With HSE06-D3(BJ)//r²SCAN+rVV10, we obtain for the etch step (*Si)SiCl3 + H(g) → *Si• + SiHCl3(g) (H• breaking the last Si-Si back bond; once the site has reacted with 2 Cl2) on 2×1-reconstructed Si0.5Ge0.5(100) surface, one Cl per dimer atom (1.22 nm² cell) (remark: not checked against measurements; includes the strain of a crowded layer; one random arrangement of the alloy; other bonds change too) a reaction energy ΔE = E(separated products) − E(separated reactants) of -3.25 eV, a reaction energy before product desorption, relative to the separated reactants of -3.64 eV and a desorption energy (E_des) of the gas-phase product of 0.39 eV.